First-principles data

Within DFT (r2SCAN), CCoMnSi₂Y₂ in No. 8 (uniaxial [001] strain of -3%, laterally clamped) is found to have a nearest-neighbor distance averaged over all atoms of 2.133 Å, a min. Co–1NN distance of 1.822 Å and a d_max from Co to its first coordination shell of 1.822 Å. Within DFT (PBEsol), HgV₂O₆ (mercury(II) metavanadate) in No. 38 (remark: without LO-TO splitting) is found to have a highest-frequency Γ mode without LO–TO splitting of 1054 cm⁻¹. Al₂Ga₄NSb₅ in No. 6 was studied in v2-sregTM, where its density of states within about 0.4 eV of the Fermi energy equals 0.166 states/eV per atom. Co₄GeMn₂Sb in No. 123 was studied in PET-OMat-S (machine-learned potential) (remark: without LO-TO splitting), where its highest-frequency Γ mode without LO–TO splitting equals 278 cm⁻¹.